First-principles data

formula; system; theory; remark; initial-state O 1s binding energy relative to the average for oxygen in the defect-free film [eV]; initial-state O 1s core-level binding energy shift relative to the same atom in the defect-free structure [eV]
amorphous InGaO_x (In/Ga = 1/5); "O atom (bonded to 2 In and 1 Ga; 2.98 Å from the defect) at an O vacancy (charge 0; the missing O was bonded to 1 In and 2 Ga; nearest metals Ga at 1.3 Å, Ga at 1.4 Å, In at 2.6 Å, Ga at 3.3 Å and In at 3.7 Å)"; r²SCAN; "not checked against measurements; a learned potential made the glass; with the core hole its sign may differ"; -0.74; -0.29
amorphous InGaZnO4 cooled from the melt at 3 K/ps; "O atom (bonded to 2 In and 1 Ga; 3.80 Å from the defect) at an O vacancy (charge +2; the missing O was bonded to 1 Ga and 2 Zn; nearest metals Zn at 2.2 Å, Ga at 2.7 Å, Zn at 2.8 Å, Zn at 3.0 Å and Ga at 3.5 Å)"; r²SCAN; "not checked against measurements; a learned potential made the glass; includes a lasting rearrangement of the glass; without the cell's charged background, about 0.2 eV higher per unit of positive charge; with the core hole its sign may differ"; -0.22; -0.04